DFT results

compound  space group  system  theory  remark  result
D024 Pd₃Ti  -  Au atom occupying a Pd lattice site (site 1 of 2), site fraction 1/36  PBEsol  -  density of states N(E) averaged over approximately EF ± 0.4 eV 0.541 states/eV per atom
Ta₂N  P3̄1m, No. 162  As atom occupying a N lattice site (site 2 of 2), site fraction 1/9  r2SCAN  -  length of lattice vector a 5.374 Å; c-axis length 5.003 Å; average nearest-neighbor distance at the 6-coordinate dopant site 2.439 Å; volumetric strain based on volume per atom 4.680 %
MoTa₃  Immm, No. 71  -  TASK  -  density of states N(E) averaged over approximately EF ± 0.2 eV 0.821 states/eV per atom; average band velocity magnitude at EF 5.221 10⁵ m/s
Pd₂CoFeAs₂  P4̄m2, No. 115  -  PBEsol  -  average volume per atom 13.5 Å3/atom
CuUGe (112̄0) surface  P6̄m2, No. 187  6.1 Å thick layer  r2SCAN  -  surface energy per unit area 1.48 J/m^2
Pd₃Ta  -  (101̄0)-oriented film, t_film ≈ 14 Å, surface ∥ parent {10-10}_hex, Au replacing the outermost Pd  WC  -  workfunction 4.89 eV
AuAgF5  C2/c  Zn substituting for Ag, 1 in 4  r²SCAN+D3(BJ)  -  substitution energy -3.69 eV
Mg3Pt2PdGa3  P-62m  -  PBEsol  doubtful: the cell is unstable against strain in DFT  C11 132.8 GPa; C12 106.7 GPa; C13 113.7 GPa; C33 61.35 GPa; C44 56.38 GPa
TiHf₂Te₆  P3̄m1, No. 164  neutral missing Ti atom, supercell of 36 atoms  HSE06+D3(BJ)  doubtful: the run may have ended in a false, metastable or unconverged electronic or spin state  density of states N(E) averaged over approximately EF ± 0.4 eV 0.228 states/eV per atom
MnV₂Ti  Immm, No. 71  -  r2SCAN  -  density of states N(E) averaged over approximately EF ± 0.4 eV 0.977 states/eV per atom; polycrystalline shear modulus in the Voigt-Reuss-Hill approximation 46.87 GPa; VRH Young's modulus 130.0 GPa; VRH Poisson's ratio 0.387; longitudinal acoustic velocity (polycrystalline average) 6.273 km/s; transverse elastic wave velocity in the polycrystal 2.696 km/s
Bi₅S₇  C2/m, No. 12  -  BEEF-vdW  -  density of states N(E) averaged over approximately EF ± 0.4 eV 0.307 states/eV per atom
ScAsSe (001) surface  Pnma, No. 62  13.6 Å thick layer  r²SCAN+D3(BJ)-ATM  -  surface energy per unit area 0.86 J/m^2
Al₂GaP₃  P6₃mc, No. 186  neutral missing P atom (next to 3 Al and 1 Ga), supercell of 36 atoms  HSE06  -  calculated largest energy gap near the Fermi level 1.183 eV; calculated energy of the lowest unoccupied state relative to the highest occupied state 0.000 eV; net spin magnetization integrated over the cell 1 μ_B; largest on-site spin moment 0.219 μ_B
SnRaF₆  R3̄, No. 148  neutral missing F atom, supercell of 24 atoms  r2SCAN  -  calculated largest energy gap near the Fermi level 3.163 eV; calculated energy of the lowest unoccupied state relative to the highest occupied state 1.200 eV
TiAlCuS₄  Imma, No. 74  neutral Ti self-interstitial, pure-element reservoirs, 28-atom supercell  PBEsol  -  E_f -0.95 eV
Zn₂CaSrAs₃  P1̄, No. 2  -  r2SCAN  -  length of lattice vector a 4.252 Å; unit cell dimension b 8.222 Å; c-axis length 9.712 Å